DFT results

When Al5N3P2 (R-3m) is calculated with GGA-PBEsol, the frequency of the lowest Γ-point optical mode (negative values denote imaginary frequencies) is 116.7 cm⁻¹.
When SbS (P-3m1) is calculated with PET-OMat-S+D3(BJ) (machine-learned potential), the frequency of the lowest Γ-point optical mode (negative values denote imaginary frequencies) is 20.63 cm⁻¹.
When Sn₇C (P4̄3m, No. 215) is calculated with GFN1-xTB (tight binding), the frequency of the lowest Γ-point optical mode (negative values denote imaginary frequencies) is -66.65 cm⁻¹.
When Al₃In₂P₄Sb (R3m, No. 160) (under biaxial strain of -1% in the (112̄0) plane) is calculated with PET-OMat-S (machine-learned potential), the frequency of the lowest Γ-point optical mode (negative values denote imaginary frequencies) is 39.42 cm⁻¹.
We ran r²SCAN on Ni₃Pt₂ (R3̄m, No. 166) and found that its frequency of the lowest Γ-point optical mode (negative values denote imaginary frequencies) is 57.35 cm⁻¹.
We ran GGA-PBEsol on PdTi₈ (I4/mmm, No. 139) and found that its frequency of the lowest Γ-point optical mode (negative values denote imaginary frequencies) is -90.59 cm⁻¹.
We ran PET-OMat-S (machine-learned potential) on GaCuNi₂ (P4/mmm, No. 123) and found that its frequency of the lowest Γ-point optical mode (negative values denote imaginary frequencies) is 149.9 cm⁻¹.
We ran PET-OMAD-S (machine-learned potential) on In₄Te₃ (R3̄m, No. 166) and found that its frequency of the lowest Γ-point optical mode (negative values denote imaginary frequencies) is 51.14 cm⁻¹.
When Sn₄Fe₂Ir₂CaSr (C222, No. 21) is calculated with r²SCAN (remark: not the ground state), the frequency of the lowest Γ-point optical mode (negative values denote imaginary frequencies) is -49.22 cm⁻¹.
When AlB2-type TaB₂ is calculated with PET-MAD-S 1.6 (machine-learned potential), the frequency of the lowest Γ-point optical mode (negative values denote imaginary frequencies) is 419.8 cm⁻¹.
We ran GGA-PBEsol on Ag2HgSiSe3Te (Cm) and found that its frequency of the lowest Γ-point optical mode (negative values denote imaginary frequencies) is 15.64 cm⁻¹.
When Ga₃AlCo₄Y₂ (Amm2, No. 38) (using the Y₂Rh₄AlGa₃ cell parameters) is calculated with MACE-MPA-0 (machine-learned potential), the frequency of the lowest Γ-point optical mode (negative values denote imaginary frequencies) is 66.35 cm⁻¹.
When MgBa₂F₆ (I4/mmm, No. 139) (under biaxial strain of -0.75% in the (001) plane) is calculated with r²SCAN, the frequency of the lowest Γ-point optical mode (negative values denote imaginary frequencies) is 82.22 cm⁻¹, the mean high-frequency relative permittivity is 2.409, the zero-frequency electronic refractive index (directional average) is 1.552 and the signed birefringence (n_ε − n_ω) is -0.009.
We ran r²SCAN on CuIr₂Zr (P4/mmm, No. 123) and found that its frequency of the lowest Γ-point optical mode (negative values denote imaginary frequencies) is 116.8 cm⁻¹, its basal-plane ρ_e-ph at 300 K is 19.40 uOhm cm, its c-axis electron-phonon resistivity at 300 K is 37.33 uOhm cm, its electron-phonon interaction constant lambda is 0.377 and its electronic MFP λ_e (T = 300 K) is 6.292 nm.
We ran rVV10 on GaIn₃Se₂S₂ (R3m, No. 160) (uniaxial ε_[112̄0] = +3%, ε_⊥ = 0) and found that its frequency of the lowest Γ-point optical mode (negative values denote imaginary frequencies) is 18.98 cm⁻¹.
We ran vdW-DF3-opt2 on BSi₂As (I4̄2d, No. 122) (pressure: 1.5 GPa) and found that its frequency of the lowest Γ-point optical mode (negative values denote imaginary frequencies) is 143.9 cm⁻¹.